Compound, Space group, System, Functional, Result
LiCo3C (lithium cobalt carbide), #221, -, DFT (r2SCAN), heat of formation 0.14 eV/atom
Fe-Ga compound FeGa, #123, (1 1 0) face, DFT (r2SCAN), E_surf 1.11 J m⁻²
Fe2VO5 (iron vanadium oxide), #2, -, r2SCAN+U, net magnetization 0.00 μB/atom
Rh-Cu compound Rh4Cu, #166, -, DFT (r2SCAN), bulk modulus B 253 GPa
CoPd5Sb3, Amm2, -, DFT (r2SCAN), average volume per atom 17.1 Å3/atom
ErRuO4, P-1, -, DFT (r2SCAN), average volume per atom 11.7 Å3/atom
Ca4NiO5, R-3m, -, r2SCAN+U, highest magnetic moment on any atom 1.70 μB; μ0M 0.00 T; ferromagnetic stabilization energy relative to the lowest competing magnetic order -1 meV per magnetic atom
Ti2TaVN6 (titanium tantalum vanadium nitride), #115, -, DFT (r2SCAN), average volume per atom 10.7 Å3/atom